Simulation summary

Compound; Space group; Case; Theory; Remark; Result
amorphous multicomponent oxide with In, Ga and Zn cations in a mole ratio of 3:2:1; -; "In atom (bonded to 5 O; to 6 O without the defect; 2.94 Å from the defect) at interstitial H (charge -1; as H on metal; nearest metals In at 1.8 Å, Ga at 2.4 Å, Ga at 2.9 Å, In at 2.9 Å and Zn at 3.0 Å)"; r²SCAN; "not checked against measurements; a learned potential made the glass; usually not the lowest form at this charge; without the cell's charged background, about 0.2 eV higher per unit of positive charge; with the core hole its sign may differ"; "initial-state In 1s binding-energy shift (relative to its element's mean in the defect-free film) 0.04 eV; initial-state In 1s binding-energy shift (relative to the same atom without the defect) -0.06 eV"
amorphous In-Ga-Zn oxide (In:Ga:Zn = 5:1:3); -; "O atom (bonded to 1 In, 1 Ga and 1 Zn; 1.68 Å from the defect) at interstitial H (charge +1; as a hydroxyl; nearest metals Zn at 2.4 Å, Ga at 2.4 Å, In at 2.4 Å, In at 2.5 Å and Zn at 2.6 Å)"; r²SCAN; "not checked against measurements; a learned potential made the glass; without the cell's charged background, about 0.2 eV higher per unit of positive charge; with the core hole its sign may differ"; "initial-state O 1s binding-energy shift (relative to its element's mean in the defect-free film) -0.31 eV; initial-state O 1s binding-energy shift (relative to the same atom without the defect) 0.36 eV"
amorphous In-Zn oxide (In:Zn = 5:1); -; O atom (neighbours In at 2.06 Å (which has 6 O), In at 2.07 Å (6 O), In at 2.20 Å (6 O)), defect-free, quenched sample 3, 1 eV broadening, energy scale calibrated to ZnO's measured peak; LAK with a full core hole on r2SCAN geometries; "not checked against measurements; a learned potential made the glass"; "peak cross-section of the O K-edge absorption (1st of 2 peaks) 0.96 Mb; peak cross-section of the O K-edge absorption (2nd of 2 peaks) 0.73 Mb"
substitutional H on an O site in amorphous indium antimony oxide (In/Sb = 5/1); -; -; HISS; "a learned potential made the glass; not checked against measurements"; "standard deviation over sites of the reaction energy per H of filling the vacancy from H2 gas (charge 0 when empty and +1 when filled, Fermi level at the conduction band minimum) 0.47 eV; standard deviation over sites of the reaction energy per H of filling the vacancy from H2 gas (charge +2 when empty and +1 when filled, Fermi level at the conduction band minimum) 0.74 eV"
amorphous In-Ga-Zn oxide (In:Ga:Zn = 3:1:1); -; "O atom (neighbours In at 2.09 Å (which has 5 O), In at 2.14 Å (5 O), Zn at 2.21 Å (4 O), In at 2.21 Å (5 O); 2.48 Å from the defect) at an O vacancy with one H 2.9 Å away (charge -1; as H on metal; the missing O was bonded to 2 In, 1 Ga and 1 Zn; the metals nearest to the vacant site are Ga at 1.4 Å, In at 2.0 Å, In at 2.2 Å, Zn at 2.4 Å and Ga at 3.2 Å)"; r²SCAN; "not checked against measurements; a learned potential made the glass; the structure isn't a minimum in HSE06; it may ionize in a larger cell; metals trap two of the electrons, and in HSE06 such forms are almost never as stable as charge +1; without the cell's charged background, about 0.2 eV higher per unit of positive charge; with the core hole its sign may differ"; "initial-state O 1s binding-energy shift (relative to its element's mean in the defect-free film) -0.01 eV; initial-state O 1s binding-energy shift (relative to the same atom without the defect) -0.42 eV"
amorphous Ga-Zn-O with Ga:Zn = 5:1; -; "O atom (bonded to 3 Ga; 3.84 Å from the defect) at interstitial H (charge +1; as a hydroxyl; nearest metals Ga at 2.3 Å, Zn at 2.3 Å, Ga at 2.7 Å, Ga at 3.0 Å and Ga at 3.6 Å)"; r²SCAN; "not checked against measurements; a learned potential made the glass; without the cell's charged background, about 0.2 eV higher per unit of positive charge; with the core hole its sign may differ"; "initial-state O 1s binding-energy shift (relative to its element's mean in the defect-free film) 0.38 eV; initial-state O 1s binding-energy shift (relative to the same atom without the defect) -0.06 eV"
reaction Al(C2H5)3* → Al(C2H5)2* + C2H5* on Al-terminated θ-CuAl2(001) precovered with 2.2 Me-amd per nm²; -; 1.83 nm² cell, Me-amd: N,N'-dimethylacetamidinate; rev-vdW-DF2; "the layer has a lower arrangement that the search missed; the barrier may be too high, as the path starts above the reactants' lowest state; the saddle has no imaginary mode on a rigid slab; the layer rearranges into a higher form than its reference, and a lower one may exist"; "Al-C distance in the transition state (breaking bond) 2.66 Å; net Bader charge on the adsorbate in the transition state -0.50 e; zero-point correction to the forward barrier 0.03 eV"
(111) surface of cubic bixbyite Y2O3, initially clean, after substitution of 2 Br for each of 4.6 O atoms per nm²; -; 1.94 nm² supercell; r2SCAN+rVV10; a rebuilt layer, which a real surface needn't reach; "highest occupied level of the slab's upper half (relative to vacuum) -7.35 eV; lowest unoccupied level of the slab's upper half (relative to vacuum) -3.38 eV"
the gas-phase abstraction SiCl4 + GeH3 → SiCl3 + GeH3Cl; -; -; PW6B95-D3(BJ)//ωB97X-D3(BJ); -; reaction enthalpy at 298 K 41.0 kJ/mol
Si0.5Ge0.5(100)-2×1 with one Cl saturating the dangling bond of each dimer atom; -; "etch step (*Ge)(*Si)GeCl2 + H(g) → (*Ge)GeHCl2 + *Si• (H• breaking the Ge-Si back bond, from the Ge side; once the site has reacted with 1 Cl2), at a site with one Ge that starts bonded to Cl at 2.18, Cl at 2.27, Si at 2.44 and Ge at 2.52 Å, whose 2.44 Å bond breaks, 1.22 nm² cell"; r2SCAN+rVV10; "not checked against measurements; includes the strain of a crowded layer; one random arrangement of the alloy"; "adsorption energy before reaction (negative if bound) -0.06 eV; reaction energy (from the separated reactants to the product) -1.45 eV; reaction energy (from the separated reactants to the product, at the best site found) -2.05 eV"
Ga-doped polar orthorhombic ZrO2 (Pca2₁) with Ga on 12.5% of cation sites and charge-compensating vacancies on 3.12% of O sites; -; (111)-oriented film at +2% epitaxial strain, biaxial, one Zr28Ga4O62 special quasirandom structure, uniform switching through the Pbcm phase, oxygen ions passing through the cation planes; HSE06 on r2SCAN+rVV10 geometries; "the polar phase is strongly distorted; includes an atom's hop to another site"; theoretical band gap (at the transition state) 5.17 eV
α-cristobalite SiO2(101) surface with 4.9 single silanol groups/nm²; -; "reaction Zr-O-H* + TiCl4 → Zr-O-TiCl3* + HCl (next cycle's ligand exchange; following O-H* + ZrCl4 → O-ZrCl3* + HCl and then O-ZrCl3* + H2O → O-ZrCl2(OH)* + HCl and then O-ZrCl2(OH)* + H2O → O-ZrCl(OH)2* + HCl and then O-ZrCl(OH)2* + H2O → O-Zr(OH)3* + HCl; the grafted Zr is bonded to one O and one OH of the surface), cell area 1.63 nm²"; RPBE//r2SCAN+rVV10; "r2SCAN+rVV10 missed its lab check on barriers; other bonds change too"; "activation barrier (from the adsorbed state) 1.10 eV; transition-state energy (relative to the separated reactants) 0.77 eV; reverse barrier (from the adsorbed products) 0.19 eV; overall barrier (largest rise from any state to a later one, desorption included) 1.10 eV"
β-Si3N4(0001) (F: 6.0 nm⁻², NH: 6.0 nm⁻²); -; "etch step (*N)SiF3 + HF(g) + NH3(g) → *NH + NH3(g) + SiF4(g) (HF breaking the last Si-N back bond, with NH3 as the proton's relay; once the site has reacted with 2 HF), cell area 1.50 nm²"; rev-vdW-DF2//r2SCAN+rVV10; r2SCAN+rVV10 missed its lab check on barriers; "activation barrier (from the adsorbed state) 1.05 eV; transition-state energy (relative to the separated reactants) -0.21 eV; reverse barrier (from the adsorbed products) 1.25 eV; overall barrier (largest rise from any state to a later one, desorption included) 1.05 eV"
platinum at the Σ19 (116)[1-10] symmetric tilt boundary of body-centered cubic Mo; -; 1 solute atom per 0.61 nm²; PBEsol; only its sign in r2SCAN was checked against measurements; Rice-Wang change in the work of separation per solute atom (negative if embrittling) (solute left where the cleavage finds it) -0.17 eV
monoclinic ZrO2; P21/c; Ge on Zr's site next to Ta on Zr's site, in its lowest form at each charge; DD-r2SCAN; "its two charges lie on unlike sites or axes; not checked against measurements"; "transition level above valence band (+1/-1) 4.17 eV; pressure coefficient of the transition level's height above the valence band (+1/-1) 42 meV/GPa; pressure coefficient of the transition level's depth below the conduction band (+1/-1) -40 meV/GPa"
gaseous YCl3(thf); -; name: trichloro(tetrahydrofuran)yttrium; ωB97M-V//ωB97X-D3(BJ); -; "Cl 3p share of the orbital emptied by vertical ionization 99 %; root-mean-square radius of the orbital emptied by vertical ionization 2.6 Å"